DFT results

1. vapor-phase ligand metathesis of ScBr3 with SiH2I2 giving ScBr2I and SiH2BrI: ωB97X-D3(BJ) internuclear separation of the reacting Sc–Br bond in the first reactant 2.41 Å, Mayer bond order (MBO) of the reactive Sc–Br bond in the first reactant 1.12, q(Sc) (Hirshfeld, reactant 1) 0.59 e, R_Si–I (reacting bond in reactant 2) 2.41 Å, Mayer bond order of the reacting Si-I bond in the second reactant 1.18, net atomic charge of Si in the second reactant from Hirshfeld analysis 0.24 e